Crystal; Space group; Case; Functional; Remark; Result
silver bismuth telluride (Ag5BiTe6); #12; neutral Te self-interstitial, 36 atoms/cell; AM05; -; average DOS within approximately ±0.4 eV of the Fermi level 0.472 states/eV per atom
ScZnGa5 intermetallic; #123; neutral B interstitial, 28 atoms/cell; hybrid DFT (HSE06); -; average DOS within approximately ±0.4 eV of the Fermi level 0.295 states/eV per atom
MnFeNi14; P4/mmm; neutral Ni vacancy (site 3 of 5), 32-atom cell; DFT (r2SCAN); -; "average DOS within approximately ±0.4 eV of the Fermi level 0.933 states/eV per atom; spin polarization near EF -68.09 %; net spin magnetization integrated over the cell 32.77 μ_B; largest on-site spin moment 3.612 μ_B"
Fe6Pt3PdNi2 intermetallic; #123; Co at the Fe position (site 1 of 3), x_Co = 16.7%; DFT-PBEsol; -; "average DOS within approximately ±0.4 eV of the Fermi level 0.903 states/eV per atom; spin polarization near EF -52.03 %; net spin magnetization integrated over the cell 18.43 μ_B; largest on-site spin moment 2.885 μ_B"
Ti3Mn8Ga; P3m1; Sc substituting for Ti (next to 1 Ga, 12 Mn and 3 Ti), 1 in 9; DFT (r2SCAN); -; average DOS within approximately ±0.4 eV of the Fermi level 1.048 states/eV per atom
Ti2NbSi2; P4/mbm; -; DFT-PBEsol; -; average DOS within approximately ±0.4 eV of the Fermi level 0.499 states/eV per atom
Co2AlSi2; P-3m1; -; HSE03; -; average DOS within approximately ±0.4 eV of the Fermi level 0.247 states/eV per atom
Sr2Cu4Ga3Sn intermetallic; #115; neutral Ga monovacancy (4-fold site), 30 atoms/cell; SOGGA; -; average DOS within approximately ±0.4 eV of the Fermi level 0.476 states/eV per atom
platinum bismuth antimonide (Pt2BiSb); #187; neutral Bi monovacancy, 32 atoms/cell; DFT (r2SCAN); -; average DOS within approximately ±0.4 eV of the Fermi level 0.492 states/eV per atom
SrAg2GaSn intermetallic; #44; neutral antisite Ag on the Ga sublattice, 25 atoms/cell; HISS; -; average DOS within approximately ±0.4 eV of the Fermi level 0.334 states/eV per atom
Ag5In3; P3m1; Pt substituting for Ag (site 3 of 5), 1 in 20; DFT (r2SCAN); -; average DOS within approximately ±0.4 eV of the Fermi level 0.326 states/eV per atom
FeCo2Pt3Ni2 intermetallic; #99; Au at the Co position (next to 4 Co and 8 Pt), x_Au = 25%; optPBE-vdW; -; "average DOS within approximately ±0.4 eV of the Fermi level 1.259 states/eV per atom; spin polarization near EF -47.45 %; net spin magnetization integrated over the cell 15.47 μ_B; largest on-site spin moment 2.754 μ_B"
Ti2Nb5Mo intermetallic; #139; W at the Nb position (14-fold site), substitution level 1/20; r2SCAN+SOC; -; average DOS within approximately ±0.4 eV of the Fermi level 1.355 states/eV per atom
NbAu2 intermetallic; #191; Bi at the Nb position, substitution level 1/9; DFT-PBEsol; -; average DOS within approximately ±0.4 eV of the Fermi level 0.459 states/eV per atom
NiPdSi2; P4mm; -; DFT (LDA); -; average DOS within approximately ±0.4 eV of the Fermi level 0.299 states/eV per atom
Ge5Si2C; #35; -; DFT-PBEsol; doubtful; average DOS within approximately ±0.4 eV of the Fermi level 0.117 states/eV per atom